Formula & Space group & Theory & Remark & Net moment [μB per atom] \\
\hline
AgMgCdInTe4 & I-4 & r2SCAN+rVV10 & - & 0.00 \\
MnCoGe2 & P21/m & r2SCAN meta-GGA & - & 0.00 \\
Li$_{24}$O$_{29}$Zr$_6$ & P1, triclinic & r2SCAN+rVV10 & - & 0.00 \\
Cr$_3$NiO$_6$ & P$\bar{1}$, triclinic & r2SCAN+U & - & 0.00 \\
Ga5RuO4 & P2/m & r2SCAN meta-GGA & - & 0.00 \\
Mn$_2$Ni$_3$Si$_3$ & Pm, monoclinic & r2SCAN meta-GGA & - & 0.00 \\
Pt$_3$Sn$_2$Zn$_5$ & P$\bar{3}$m1, trigonal & r2SCAN meta-GGA & - & 0.00 \\
O$_6$Sn$_2$Tc & Pbcn, orthorhombic & r2SCAN meta-GGA & - & 0.00 \\
CuMg4V2O10 & C2 & HSE06 hybrid DFT & - & 0.00 \\
O$_2$Zr$_3$ & P3$_1$21, trigonal & r2SCAN meta-GGA & - & 0.00 \\
F$_7$SiV & C2/c, monoclinic & r2SCAN+U+rVV10 & the magnetic order is undecided & 0.22 \\
HTlV & I4/mmm, tetragonal & r2SCAN meta-GGA & - & 0.00 \\
PdAs2S4 & P3 & r2SCAN+rVV10 & - & 0.00 \\
RuSb$_3$Sr$_3$ & P1, triclinic & r2SCAN+rVV10 & - & 0.00 \\
BaFeTe$_3$ & Pca2$_1$, orthorhombic & r2SCAN meta-GGA & - & 0.00 \\
B$_{38}$Ba$_7$O$_6$ & R$\bar{3}$, rhombohedral & r2SCAN meta-GGA & - & 0.00 \\